First-principles data

When an O atom (in CO2; bonded to C, and to 3 Ti of the surface) of reacted CO2 (turned into CHNO2 (with NH from the slab, on Ti)) on TiN(111), with a full layer of NH in the places of the next N (coverage 1.08 per nm²) is calculated with PBEsol ΔSCF on r²SCAN+rVV10 geometries (remark: not checked against measurements; an idealized termination; other products may be lower), the O 1s binding energy shift relative to O bonded to C in gas-phase CO2 (work function of the adsorbate-free surface added) is -7.20 eV.